Simulation summary

Task: estimate the scalar-relativistic PBE0 result for an isolated pair of neutral Fe and Co atoms (lowest electronic state found, spin-unrestricted) (remark: unlike r2SCAN's).
Answer: net number of unpaired spins (1.4 Å apart) 3

Q: What does HSE06 on r2SCAN+rVV10 geometries give for Te-doped tetragonal HfO<sub>2</sub> (P42/nmc) with 6.25% of the cation sites substituted (stress-free, one quasi-random Hf30Te2O64 cell) (remark: not checked against measurements; the tetragonal cell is distorted, and is tetragonal only on average)?
A: The highest filled level relative to the polar Pca21 phase's (aligned at the anions) is -0.35 eV and the lowest empty level relative to the polar Pca21 phase's (aligned at the anions) is -0.19 eV.

Task: estimate the r2SCAN+rVV10//rev-vdW-DF2 result for CNH* → NH* + C* on Al/Ni-terminated NiAl(110) (remark: not checked against measurements).
Answer: reaction energy (each species adsorbed separately) -0.40 eV

Task: estimate the HSE result for an adatom of Na on free-standing monolayer 2H-WSe2.
Answer: most stable charge with Fermi level in mid gap 1 e, highest stable charge 1 e and lowest stable charge 0.00 e

Task: estimate the r²SCAN result for Cl substituting for Cu at the metastable Σ5 (310)[001] symmetric tilt grain boundary in θ-CuAl<sub>2</sub> (substituting for Cu 1.2 Å from the boundary plane, one solute atom per 0.91 nm²) (remark: not checked against measurements; a lower structure may exist; the solute relaxes over 1 Å off that site).
Answer: segregation energy from a substitutional site in bulk CuAl2 (negative if bound) -1.38 eV

Task: estimate the ωB97X-D3(BJ) result for gaseous TiBr2⁻ (quartet, anion of: titanium dibromide) (remark: a ground state's spin is unsure).
Answer: Ti-Br distance (center to ligand) 2.531 Å and Br-Ti-Br angle 180 degrees

Q: What does BEEF-vdW on rescaled rev-vdW-DF2 geometries give for Ti in place of one Si atom 2.6 Å below the Si-terminated MnP-type RhSi(011) surface (axes b < a < c) (remark: the same calculation in rev-vdW-DF2 missed its lab check on pure metals)?
A: The substitution energy (Ti taken from solid Ti, Si returned to solid Si) is 0.33 eV and the segregation energy (from the like site 4.2 Å deep, negative if this site is favored) is -0.75 eV.

Q: What does HSE06 on r2SCAN geometries give for a Zn atom (bonded to 3 O; to 4 O without the defect; 2.28 Å from the defect) at an O vacancy (charge +2; the missing O was bonded to 2 Ga and 1 Zn; nearest metals Ga at 2.2 Å, Zn at 2.3 Å, Ga at 2.6 Å, Zn at 3.0 Å and Ga at 3.3 Å) in low-density amorphous structure of InGaZnO<sub>4</sub> at 5.24 grams per cubic centimetre (remark: such values missed their lab check; a learned potential made the glass; the structure isn't a minimum in HSE06; includes a lasting rearrangement of the glass)?
A: The quadrupole coupling C_Q of ⁶⁷Zn is 45.1 MHz.